trigonal Sr₂(BO₃)Br (No. 164)
functional: DFT-r2SCAN
elastic stiffness constant C11: 130 GPa
elastic stiffness constant C12: 47.4 GPa
elastic stiffness constant C13: 25.7 GPa
elastic stiffness constant C33: 67.5 GPa
elastic stiffness constant C44: 20.7 GPa
elastic stiffness constant C14: 0.4 GPa

Pd7SbP2 (I4/mmm)
functional: DFT-r2SCAN
elastic stiffness constant C11: 230 GPa
elastic stiffness constant C12: 153 GPa
elastic stiffness constant C13: 119 GPa
elastic stiffness constant C33: 239 GPa
elastic stiffness constant C44: 46.4 GPa
elastic stiffness constant C66: 6.9 GPa

BaSeO3 (P21/m)
functional: DFT-r2SCAN
elastic stiffness constant C44: 18.9 GPa
elastic stiffness constant C55: 24.7 GPa
elastic stiffness constant C66: 37.3 GPa
elastic stiffness constant C15: 7.2 GPa
elastic stiffness constant C25: 3.8 GPa
elastic stiffness constant C35: 11.7 GPa

monoclinic Y₃Ru₂Zn₄ (No. 12)
functional: DFT-r2SCAN
elastic stiffness constant C11: 121 GPa
elastic stiffness constant C12: 77.1 GPa
elastic stiffness constant C13: 61.0 GPa
elastic stiffness constant C22: 156 GPa
elastic stiffness constant C23: 55.5 GPa
elastic stiffness constant C33: 149 GPa

cubic LaAu₂Bi (No. 225)
functional: r²SCAN+rVV10
elastic stiffness constant C11: 95.4 GPa
elastic stiffness constant C12: 82.1 GPa
elastic stiffness constant C44: 29.7 GPa

C11H10N4O3 (P-1)
functional: r²SCAN+rVV10
elastic stiffness constant C11: 45.1 GPa
elastic stiffness constant C12: 18.3 GPa
elastic stiffness constant C13: 10.9 GPa
elastic stiffness constant C22: 27.5 GPa
elastic stiffness constant C23: 18.7 GPa
elastic stiffness constant C33: 26.1 GPa

orthorhombic Pt₂AlO₆ (No. 58)
functional: DFT-r2SCAN
elastic stiffness constant C11: 177 GPa
elastic stiffness constant C12: 120 GPa
elastic stiffness constant C13: 159 GPa
elastic stiffness constant C22: 416 GPa
elastic stiffness constant C23: 160 GPa
elastic stiffness constant C33: 385 GPa

monoclinic LiSrB₃S₆ (No. 9)
functional: DFT-r2SCAN
elastic stiffness constant C44: 8.9 GPa
elastic stiffness constant C55: 7.8 GPa
elastic stiffness constant C66: 15.9 GPa
elastic stiffness constant C15: 8.1 GPa
elastic stiffness constant C25: 0.6 GPa
elastic stiffness constant C35: -0.7 GPa